First-principles data

At the ωB97X-D3(BJ) level, gaseous Fe(acac)3⁺ (triplet, cation of: tris(acetylacetonato)iron) (remark: a ground state's spin is unsure) shows a shortest Fe-O distance (center to ligand) of 1.840 Å, a longest Fe-O distance (center to ligand) of 1.866 Å, a smallest O-Fe-O angle of 88 degrees and a largest O-Fe-O angle of 178 degrees.
At the HSE06 on r²SCAN+rVV10 geometries level, AlN with dual cation substitution by Ca (8.33%) and Hf (8.33%) in the layered-hexagonal (h-BN-type) phase, layers held planar (Al40Ca4Hf4N48 SQS supercell, one configuration, coherent with wurtzite (0001) at -2% biaxial strain) (remark: this method missed its lab check) shows a theoretical band gap (counting any defect levels) of 3.15 eV.
At the r2SCAN level, Zr at the Σ5 (310)[001] symmetric tilt grain boundary in fcc Rh (substituting on the most open Rh site, one solute atom per 0.91 nm²) (remark: this method missed its lab check) shows a segregation energy from a substitutional site in bulk Rh (negative if bound) of -0.88 eV.
At the r²SCAN molecular dynamics level, one impact of a neutral 5 eV O atom on fluorinated (-111) facet of m-HfO2 carrying 18.3 F per nm² (normal incidence aimed 1.14 Å from F and 1.30 Å from Hf, these being 1.0 Å above and 0.5 Å below the top respectively, slab at 0 K, at F_max on the projectile) (remark: one trajectory, not a mean) shows a force on the projectile of 10.8 eV/Å, a distance from the projectile to the nearest O atom of 1.28 Å and a depth of the projectile (below the host's highest atom, negative above it) of -0.15 Å.
According to rev-vdW-DF2, the reaction Al(Me-amd)I2* → Al(Me-amd)I* + I* on Al-terminated NiAl(100) (Me-amd: N,N'-dimethylacetamidinate) (remark: this method missed its lab check; close to its periodic image, so may depend on the cell's size; no saddle was found on the path) has an energy of the proposed path's top relative to the gas-phase reactant of -3.50 eV.
According to r²SCAN with a full core hole, an O atom (neighbours In at 2.03 Å (which has 5 O), In at 2.15 Å (5 O), In at 2.28 Å (6 O)) in melt-quenched amorphous InGaZnO4 (quench rate 270 K/ps) (pristine structure from quench run 8, 1 eV line broadening, absolute energy scale set by the measured peak of ZnO) (remark: not checked against measurements; a learned potential made the glass) has a peak cross-section of the O K-edge absorption (1st of 4 peaks) of 1.04 Mb, a peak cross-section of the O K-edge absorption (2nd of 4 peaks) of 0.77 Mb, a peak cross-section of the O K-edge absorption (3rd of 4 peaks) of 0.42 Mb and a peak cross-section of the O K-edge absorption (4th of 4 peaks) of 0.52 Mb.
At the r²SCAN+rVV10 level, the etch step (*Si)(*SiH)2SiH + H2O(g) + H2O(g) → (*SiH)2SiH(OH) + *SiH + H2O(g) (H2O breaking the Si-Si back bond, with a second H2O as the proton's relay) on (110) surface of silicon with every outermost atom terminated by a single hydrogen atom (cell area 1.25 nm²) (remark: the saddle covers only a later part of the step) shows a zero-point correction to the activation barrier (from the adsorbed state) of 0.00 eV and a zero-point correction to the transition-state energy (relative to the separated reactants) of 0.12 eV.
At the r²SCAN ΔSCF on HSE06 geometries level, a Ga atom (bonded to 3 N at 1.87 to 1.88 Å; 2.4 Å from the defect's centre; 3.3 Å into the Al0.25Ga0.75N from the interface at the Ga face (0001) of Al0.25Ga0.75N) at an N vacancy (charge +3; 4.0 Å into the Al0.25Ga0.75N from the interface at the Ga face (0001) of Al0.25Ga0.75N) in a stack of Al2O3/Al0.25Ga0.75N(0001) stack (remark: atoms' shifts narrowly missed their lab check; one small model of the interface; the glass has partly ordered) shows a core-level Ga 2p binding-energy shift (relative to the same atom without the defect) of 1.89 eV.
According to HSE06 band edges on the r²SCAN+rVV10 line-up, the short-circuited Zr/wz-Al0.75Y0.25N/Zr heterostructure with all layers (0001)-oriented (monodomain ordered-alloy slab of 8 cation planes, minority cations forming zigzag chains, hcp Zr strained to be commensurate with the slab) (remark: this method missed its lab check; an interface reacted; a band edge is near the Fermi level in r2SCAN+rVV10, so carriers may spill into the film) has an electron barrier (interface that the polarization points away from) of 0.31 eV, an electron barrier (interface that the polarization points toward) of 1.54 eV, a hole barrier (interface that the polarization points away from) of 3.72 eV and a hole barrier (interface that the polarization points toward) of 2.48 eV.
At the PBEsol on r²SCAN+rVV10 geometries level, (Bi, F) co-doped rutile TiO2 with 1 Bi replacing Ti and 1 F replacing O in 16 formula units (lowest-energy configuration found, zero stress, Fmm2, ideal rutile axes a ≤ b) (remark: this method missed its lab check; the rutile cell can't hold a distortion that may lower it) shows an optical permittivity along a of 6.93, an optical permittivity along b of 6.93 and an optical permittivity along c of 8.37.
According to r2SCAN, an O atom (bonded to 2 In and 2 Zn; to 1 In and 3 Zn without the defect; 1.57 Å from the defect) at an O vacancy (charge +2; the missing O was bonded to 2 In and 2 Zn; nearest metals Zn at 1.9 Å, In at 1.9 Å, Zn at 2.0 Å, In at 2.5 Å and Zn at 3.0 Å) in amorphous indium-zinc oxide (1:2 In:Zn) (remark: such values missed their lab check; a learned potential made the glass) has a quadrupole coupling C_Q of ¹⁷O of -2.46 MHz and a field-gradient asymmetry η of 0.80.
According to PBEsol on rescaled r²SCAN geometries, an additional N atom in a-TiN (one supercell, rate-limiting saddle of the lowest-barrier percolating path, N at 1.40 Å and Ti at 2.01, 2.04 and 2.54 Å nearby, without ZPE) (remark: not checked against measurements; exchange with the host's own atoms wasn't searched, and may be easier; for H in metallic glasses such barriers are mostly above the measured ones; a learned potential made the glass) has an activation energy of permeation (per atom, from N2 gas) of 1.38 eV and an activation energy of diffusion of 3.47 eV.
According to HSE06 on r²SCAN geometries, AlN (P63mc) with Ga on 2.78% of the Al sites (1.3×10²¹ cm⁻³) (periodic array of neutral dopants, at the undoped r2SCAN lattice, no spin-orbit coupling) (remark: not checked against measurements) has a band velocity relative to the undoped band's (corrected for the array's band folding, conduction band, at the level that one electron per dopant would reach) of 1, a spectral weight kept by the unfolded band (conduction band, at the level that one electron per dopant would reach) of 98 %, a share of the band on Ga (conduction band, at the level that one electron per dopant would reach) of 4.6 % and a share of the band on the replaced atom before doping (conduction band, at the level that one electron per dopant would reach) of 1.8 %.
At the HSE06 level, regular silicon-oxygen bond near the interface of amorphous Al2O3 on amorphous SiO2 (0.4 Å into the amorphous Al2O3 from interface 1, total charge 0, reaction: Si-O + H2O → Si-OH + H-O) (remark: one path at one site in one model; not checked against measurements) shows a reverse barrier of 1.91 eV.
According to DD-PBE0 on HSE06 geometries, the H–Y complex (H_i–Y_Al) in α-Al2O3 in #167 (charge 0, spin 1/2, about C1 symmetry, nucleus: O with 4 Al at 1.85 to 1.98 Å and 1 H at 2.06 Å, 2.06 Å from the atom with the most spin) (remark: this charge is never the stable one) has an isotropic ¹⁷O hyperfine coupling a of -39.2 MHz, an axial ¹⁷O hyperfine coupling b (A∥ = a + 2b) of -8.96 MHz, a quadrupole coupling eQVzz/h of ¹⁷O of 2.27 MHz and a net spin on the atom (in its Voronoi cell) of 0.048 electrons.
According to rev-vdW-DF2, Al(dmap)(CH3) adsorbed on Al/Cu-terminated η2-CuAl(001) (axes b < c < a) (dmap: 1-dimethylamino-2-propoxide) has a shortest bond from adsorbate Al to surface Al of 2.55 Å, a shortest bond from adsorbate O to surface Al of 1.90 Å, a Al-C bond length within the adsorbate of 1.99 Å, a longest C-C bond length within the adsorbate of 1.53 Å, a Al-O bond length within the adsorbate of 1.89 Å and a C-O bond length within the adsorbate of 1.45 Å.
According to PBEsol on r²SCAN geometries, La replacing Ta (La_Ta) in Si2Ta in #180 (remark: not checked against measurements) has a solution energy (against bulk La and bulk Ta) of 3.93 eV.
According to HISS, H-decorated C_Si near the interface of SiO2 on 4H-SiC(11-20) (6.8 Å on the 4H-SiC side of interface 1) (remark: one site in one model; shallow levels aren't counted) has a stable charge with the Fermi level at the VBM of 4H-SiC of 1 e and a stable charge with the Fermi level at the CBM of 4H-SiC of -1 e.
According to optB88-vdW//rev-vdW-DF2, SiH2I2* ⟶ SiHI2* + H* on a 8.8 nm⁻² Cl-precovered, Si-terminated RhSi(011) surface (MnP type, b < a < c) (supercell area of 1.58 nm²) (remark: the same calculation in rev-vdW-DF2 missed its lab check on clean surfaces' barriers; any barrier to entering the layer is left out; no saddle, and the path may rise further) has an energy of the proposed path's top relative to the gas-phase reactant of -0.02 eV.
According to r2SCAN, CrSi2 in #180 (C40 crystal, stretched in the [2-1-10] direction, cell otherwise free to relax) has a lowest phonon frequency (over a small supercell's wavevectors without the translations, negative if imaginary, at 15% tensile strain) of -0.82 THz.
At the r2SCAN level, a Ga atom (with a share of the trapped electrons; neighbours O at 1.89, 1.89 and 1.90 Å; nearest metal Zn at 2.51 Å; 3.22 Å from the defect) at interstitial H (charge -1; as a hydroxyl; nearest metals Zn at 2.5 Å, Ga at 2.5 Å, Zn at 2.5 Å, Ga at 2.6 Å and Ga at 3.0 Å) in amorphous gallium-zinc oxide (1:1 Ga:Zn) (remark: a learned potential made the glass; metals trap two of the electrons; includes a lasting rearrangement of the glass) shows a gain of s electrons in the atom's sphere (relative to the same atom without the defect) of 0.06.
At the rev-vdW-DF2//r²SCAN+rVV10 level, iridium (100) surface, bare before adsorption, with 10.2 × 10¹⁴ F atoms/cm² adsorbed (1.18 nm² supercell) (remark: r2SCAN+rVV10 missed its lab check on level shifts) shows a work function of 6.69 eV and a change in work function from the unmodified surface of 0.89 eV.
According to LAK on r²SCAN geometries, an O atom (bonded to 4 Zn; 3.95 Å from the defect) at an O vacancy (charge 0; the missing O was bonded to 1 Ga and 3 Zn; nearest metals Ga at 1.4 Å, Zn at 2.0 Å, Zn at 2.4 Å, Zn at 2.5 Å and Ga at 3.4 Å) in amorphous gallium-zinc oxide (1:2 Ga:Zn) (remark: such values missed their lab check; a learned potential made the glass; includes a lasting rearrangement of the glass) has a quadrupole coupling C_Q of ¹⁷O of -1.98 MHz.
According to RPBE on rescaled r²SCAN geometries, a free-standing 1.91 nm diameter [2-1-10] nanowire of MoP in P-6m2 (64 atoms per repeat, as Mo32P32, 300 K, current along the wire) (remark: not checked against measurements) has a ballistic conductance of 15.2 G₀, a ballistic conductance per cross-sectional area of 0.409 ×10¹⁵ S/m², a ratio to the bulk's ballistic conductance per area of 0.677, a ratio to the bulk's conductivity (at the same constant relaxation time) of 0.313 and a share of the ballistic conductance in the majority spin channel of 51 %.